Within r2SCAN on HSE06 geometries, a C(B)-C(B) pair in BN (space group F-43m, no. 216) (charge -1, spin 1/2, about C1 symmetry, nucleus: B with 4 N at 1.53 to 1.56 Å, 2.5 Å from the atom with the most spin) (remark: this charge is never the stable one; in a test radical the isotropic part was over 25% off the all-electron value) is found to have an isotropic ¹¹B hyperfine coupling a of 18.8 MHz and an axial ¹¹B hyperfine coupling b (A∥ = a + 2b) of 1.79 MHz.